Computed values

## SrMg4Ag2 (P42/mnm, #136)
hybrid DFT (HSE06) results
computed band gap Eg: 0.00 eV

## Ta2NbGa2 (P4/mbm, #127)
DFT (PBEsol) results
bulk modulus B: 194 GPa